1. ordered Hf0.5Zr0.5O2 [Pc], Y at the Hf position complexed with Y at the Zr position, ordered phase of the alloy, minimum-energy defect configuration at each q: DD-r2SCAN (remark: the pair may not be bound; not checked against measurements) trace of the relaxation volume tensor for q = -2, EF at the VBM 14.7 Å³, relaxation volume at charge -2, Fermi level at the bottom of the conduction band 10.4 Å³, slope of defect formation energy vs. (001) biaxial tensile strain, charge state -2, Fermi level at VBM -261 meV/%, strain derivative of the defect formation energy under uniaxial tension along [100], charge state -2, Fermi level at the VBM -24 meV/%
2. CaF2 [Fm-3m], Y at the Ca position complexed with interstitial F, global-minimum configuration found for each charge state: HSE06 (remark: not checked against measurements) trace of the relaxation volume tensor for q = +1, EF at the VBM 6.8 Å³, relaxation volume at charge +1, Fermi level at the bottom of the conduction band 19.0 Å³